ωB97M-V/SMD//B3LYP-D4 gives the aqueous cleavage of the Si-O bond of SiF2-O in the ring SiF2O(SiH2O) (a cluster model of strained SiO2) by acid hydrolysis with H3O⁺ (3 additional explicit H₂O, etchant at 1 mol L⁻¹, associative reaction path) (remark: this method missed its lab check; the change with temperature is unreliable; rough, as its top isn't a saddle; probably too high, as the hydronium must stay beside the bond) an overall free-energy barrier ΔG‡ (80 °C, largest climb from the reactants or any earlier minimum) of 46.9 kJ/mol, a log10 k (Eyring, per bond, k in s⁻¹, 80 °C, 1 M etchant) of 5.9, an overall free-energy barrier ΔG‡ (160 °C, largest climb from the reactants or any earlier minimum) of 60.7 kJ/mol and a log10 k (Eyring, per bond, k in s⁻¹, 160 °C, 1 M etchant) of 5.6.
ωB97M-V/SMD//B3LYP-D4 gives the cleavage of the Si-N bond in Si(NH2)(OH)2-N(SiH3)2 (a Si3N4 model cluster) by aqueous F⁻ (3 additional explicit H₂O, etchant at 1 mol L⁻¹, associative reaction path) (remark: this method missed its lab check; the change with temperature is unreliable; ωB97M-V's Si-N barriers are far below those from measured etch rates) an overall free-energy barrier ΔG‡ (80 °C, largest climb from the reactants or any earlier minimum) of 93.2 kJ/mol and a log10 k (Eyring, per bond, k in s⁻¹, 80 °C, 1 M etchant) of -0.9.
ωB97M-V/SMD//B3LYP-D4 predicts that rupture of the silicon–oxygen bond of the low-k organosilicate model compound Si(CH3)3-OSiH3 by the H2PO4⁻ anion in an aqueous medium (direct mechanism with no adduct intermediate, 3 additional explicit waters, etchant concentration 1 mol/L) (remark: this method missed its lab check; the change with temperature is unreliable) has an overall free-energy barrier ΔG‡ (80 °C, largest climb from the reactants or any earlier minimum) of 125.7 kJ/mol, a log10 k (Eyring, per bond, k in s⁻¹, 80 °C, 1 M etchant) of -5.7, an overall free-energy barrier ΔG‡ (160 °C, largest climb from the reactants or any earlier minimum) of 141.2 kJ/mol and a log10 k (Eyring, per bond, k in s⁻¹, 160 °C, 1 M etchant) of -4.1.
ωB97M-V/SMD//B3LYP-D4 predicts that the aqueous cleavage of the Si-C bond of SiF3-CH(SiH3)2 (a cluster model of SiC or SiCO) by F⁻ (3 further explicit waters, etchant at 1 mol/L, associative path) (remark: this method missed its lab check; the change with temperature is unreliable) has a maximum Gibbs energy rise from the reactants or any on- or off-path minimum to a later transition state at 80 °C of 119.5 kJ/mol and a log10 k (Eyring, per bond, k in s⁻¹, 80 °C, 1 M etchant) of -4.8.
ωB97M-V/SMD//B3LYP-D4 gives the Si–Ge bond-breaking step in the wet etching of SiGe (modeled by the SiH2(GeH3)-GeH3 cluster) by aqueous HF with acetic acid (associative route in 1 M pre-associated etchant with 3 extra explicit solvent waters) (remark: this method missed its lab check; the change with temperature is unreliable; ωB97M-V's barriers for Ge and SiGe are far above those from measured etch rates) an overall free-energy barrier ΔG‡ (80 °C, largest climb from the reactants or any earlier minimum) of 99.8 kJ/mol and a log10 of the pseudo-first-order Eyring rate constant per bond in s⁻¹ at 80 °C and 1 mol/L preassociated etchant of -1.9.
ωB97M-V/SMD//B3LYP-D4 predicts that the aqueous cleavage of the Ge-Ge bond of GeH3-GeH3 (a cluster model of germanium) by HF (direct mechanism with no adduct intermediate, 3 additional explicit waters, etchant concentration 1 mol/L) (remark: this method missed its lab check; the change with temperature is unreliable; ωB97M-V's barriers for Ge and SiGe are far above those from measured etch rates) has an overall free-energy barrier ΔG‡ (80 °C, largest climb from the reactants or any earlier minimum) of 164.2 kJ/mol and a log10 k (Eyring, per bond, k in s⁻¹, 80 °C, 1 M etchant) of -11.4.
ωB97M-V/SMD//B3LYP-D4 gives the aqueous cleavage of the Si-N bond of Si(SiH3)(NH2)2-NHSiH3 (a cluster model of silicon-rich nitride) by F⁻ (3 additional explicit H₂O, etchant at 1 mol L⁻¹, associative reaction path) (remark: this method missed its lab check; the change with temperature is unreliable; the vibrations don't confirm a saddle; ωB97M-V's Si-N barriers are far below those from measured etch rates) an overall free-energy barrier ΔG‡ (80 °C, largest climb from the reactants or any earlier minimum) of 88.5 kJ/mol and a log10 k (Eyring, per bond, k in s⁻¹, 80 °C, 1 M etchant) of -0.2.
ωB97M-V/SMD//B3LYP-D4 gives the oxidative attack of aqueous HO2⁻ on the Si–Ge bond of the SiH(GeH3)(OH)–GeH3 cluster model of SiGe (extra explicit H2O: 3, etchant: 1 mol/L, reaction type: multistep oxidation) (remark: this method missed its lab check; the change with temperature is unreliable; ωB97M-V's barriers for Ge and SiGe are far above those from measured etch rates) an overall free-energy barrier ΔG‡ (80 °C, largest climb from the reactants or any earlier minimum) of 34.1 kJ/mol and a log10 k (Eyring, per bond, k in s⁻¹, 80 °C, 1 M etchant) of 7.8.
ωB97M-V/SMD//B3LYP-D4 gives Ge–Sn bond oxidation by peracetic acid in water (GeH2(OH)–SnH3 cluster model of GeSn) (3 additional explicit water molecules, 1 M etchant, single-step oxidation) (remark: this method missed its lab check; the change with temperature is unreliable; B3LYP-D4 and ωB97M-V disagree, so the saddle may be misplaced; probably too high, as this functional overestimates saddles with a long O-O bond) an overall free-energy barrier ΔG‡ (80 °C, largest climb from the reactants or any earlier minimum) of 132.9 kJ/mol and a log10 k (Eyring, per bond, k in s⁻¹, 80 °C, 1 M etchant) of -6.8.
ωB97M-V/SMD//B3LYP-D4 predicts that the aqueous cleavage of the Si-Si bond of SiH-Si at a corner of a ten-atom cage cut from silicon and capped with H, as on a (111) face (a cluster model of silicon) by water (neat H₂O, associative path, 3 added explicit H₂O) (remark: this method missed its lab check; the change with temperature is unreliable) has an overall free-energy barrier ΔG‡ (80 °C, largest climb from the reactants or any earlier minimum) of 148.8 kJ/mol, a base-10 logarithm of the per-bond Eyring rate (s⁻¹) in neat water at 80 °C of -9.1, an overall free-energy barrier ΔG‡ (160 °C, largest climb from the reactants or any earlier minimum) of 162.2 kJ/mol and a base-10 logarithm of the per-bond Eyring rate (s⁻¹) in neat water at 160 °C of -6.6.
ωB97M-V/SMD//B3LYP-D4 predicts that Zr-N cleavage by F⁻(aq) in Zr(OH)3-NHZr(OH)3 (oxidized Zr nitride surface, cluster model) (3 added explicit waters, c(etchant) = 1 mol/L, via initial addition of the new group to the metal) (remark: this method missed its lab check; the change with temperature is unreliable; the metal has fewer neighbors than in many solids, so may react far more easily than its film; the metal may hold too few waters; ωB97M-V's barriers on metals are below measured ones; forms with a further bridge, which can be much lower, were left out) has an overall free-energy barrier ΔG‡ (80 °C, largest climb from the reactants or any earlier minimum) of 59.4 kJ/mol and a log10 k (Eyring, per bond, k in s⁻¹, 80 °C, 1 M etchant) of 4.1.
ωB97M-V/SMD//B3LYP-D4 predicts that aqueous Ge–H oxidation of germanium, modeled as a GeH(GeH3)2-H cluster, with H2O2 as the oxidant (1 further explicit water, etchant at 1 mol/L, one-step oxidation) (remark: this method missed its lab check; the change with temperature is unreliable; B3LYP-D4 and ωB97M-V disagree, so the saddle may be misplaced; probably too high, as this functional overestimates saddles with a long O-O bond; ωB97M-V's barriers for Ge and SiGe are far above those from measured etch rates) has an overall free-energy barrier ΔG‡ (80 °C, largest climb from the reactants or any earlier minimum) of 171.2 kJ/mol and a log10 k (Eyring, per bond, k in s⁻¹, 80 °C, 1 M etchant) of -12.5.
ωB97M-V/SMD//B3LYP-D4 predicts that the aqueous cleavage of the Si-Ge bond of SiF3-GeH3 (a cluster model of SiGe) by HF2⁻ (3 further explicit waters, etchant at 1 mol/L, associative path) (remark: this method missed its lab check; the change with temperature is unreliable; ωB97M-V's barriers for Ge and SiGe are far above those from measured etch rates) has an overall free-energy barrier ΔG‡ (80 °C, largest climb from the reactants or any earlier minimum) of 38.6 kJ/mol and a log10 k (Eyring, per bond, k in s⁻¹, 80 °C, 1 M etchant) of 7.2.
ωB97M-V/SMD//B3LYP-D4 predicts that HF2⁻ attack on a GeF3-SnH3 cluster representing GeSn with Ge–Sn bond rupture in aqueous medium (3 additional explicit H₂O, etchant at 1 mol L⁻¹, associative reaction path) (remark: this method missed its lab check; the change with temperature is unreliable; B3LYP-D4 and ωB97M-V disagree, so the saddle may be misplaced) has an overall free-energy barrier ΔG‡ (80 °C, largest climb from the reactants or any earlier minimum) of 126.4 kJ/mol and a log10 k (Eyring, per bond, k in s⁻¹, 80 °C, 1 M etchant) of -5.8.
ωB97M-V/SMD//B3LYP-D4 predicts that F⁻ attack on a SiH(GeH3)(OH)-GeH3 cluster representing SiGe with Si–Ge bond rupture in aqueous medium (3 additional explicit H₂O, etchant at 1 mol L⁻¹, associative reaction path) (remark: this method missed its lab check; the change with temperature is unreliable; ωB97M-V's barriers for Ge and SiGe are far above those from measured etch rates) has an overall free-energy barrier ΔG‡ (80 °C, largest climb from the reactants or any earlier minimum) of 48.0 kJ/mol and a log10 k (Eyring, per bond, k in s⁻¹, 80 °C, 1 M etchant) of 5.8.
ωB97M-V/SMD//B3LYP-D4 gives the aqueous cleavage of the Si-H bond of SiF3-H by HF2⁻ (3 further explicit waters, etchant at 1 mol/L, associative path) (remark: this method missed its lab check; the change with temperature is unreliable; rough, as its top isn't a saddle) an overall free-energy barrier ΔG‡ (80 °C, largest climb from the reactants or any earlier minimum) of 37.9 kJ/mol and a log10 k (Eyring, per bond, k in s⁻¹, 80 °C, 1 M etchant) of 7.3.